Ta3Cr8Ga [P3m1], Mo substituting for Cr (site 2 of 4), 1 in 24; PBEsol; D(E) averaged from about 0.4 eV below to about 0.4 eV above EF: 0.823 states/eV per atom
Fe2Ir4GaAl [P4/mmm], Ru substituting for Ir, 1 in 16; PBEsol; D(E) averaged from about 0.4 eV below to about 0.4 eV above EF: 0.726 states/eV per atom; spin polarization near the Fermi level: -57.58 %; net magnetic moment of the simulation cell (spin only): 34.34 Bohr magnetons; highest spin magnetic moment among all atomic sites: 3.163 Bohr magnetons
Yb3PbO [Pm-3m], Sc substituting for Yb, 8.33% Sc; OFR2; D(E) averaged from about 0.4 eV below to about 0.4 eV above EF: 0.300 states/eV per atom
Si2CGe [Pmc2_1], Pb on the Si site (Pb_Si) (site 1 of 4), 1 in 16; PBEsol (remark: doubtful: the cell, or its vacuum, may be too small for this result); D(E) averaged from about 0.4 eV below to about 0.4 eV above EF: 0.199 states/eV per atom
intermetallic Zr2Sn [I4/mcm], neutral B interstitial (B_i), 24-atom cell; HSE06; D(E) averaged from about 0.4 eV below to about 0.4 eV above EF: 0.428 states/eV per atom
intermetallic Pt2CuAl [P4/mmm], Sn on the Al site (Sn_Al), 1 in 8; HISS; D(E) averaged from about 0.4 eV below to about 0.4 eV above EF: 0.176 states/eV per atom
intermetallic Ca2Ag3Ga4Al [P-4m2], neutral O interstitial (O_i), 30-atom cell; BEEF-vdW; D(E) averaged from about 0.4 eV below to about 0.4 eV above EF: 0.416 states/eV per atom
CoLaBN [P4/nmm], Al on the B site (Al_B), 1 in 8; HISS; D(E) averaged from about 0.4 eV below to about 0.4 eV above EF: 0.081 states/eV per atom
Ru3IrS8 (ruthenium iridium sulfide) [R-3]; PBEsol; D(E) averaged from about 0.4 eV below to about 0.4 eV above EF: 0.331 states/eV per atom; isotropic shear modulus μ (Hill approximation): 131.9 GPa; E_Hill: 322.9 GPa; frequency of the highest optical mode at Γ in the computed cell: 440.6 1/cm; excess enthalpy over a mechanical mixture of Pa-3 IrS2 and Pa-3 RuS2: -9.334 meV atom⁻¹; Voigt-Reuss-Hill Poisson ratio ν_VRH: 0.224
double perovskite OsLiBa2O6, S on the O site (S_O), 4.17% S; r2SCAN; D(E) averaged from about 0.4 eV below to about 0.4 eV above EF: 0.507 states/eV per atom
intermetallic Ta3In [Pm-3n]; PBEsol; D(E) averaged from about 0.4 eV below to about 0.4 eV above EF: 1.222 states/eV per atom
moncheite (PtTe2), Sn on the Te site (Sn_Te), 5.56% Sn; PBEsol; D(E) averaged from about 0.4 eV below to about 0.4 eV above EF: 0.352 states/eV per atom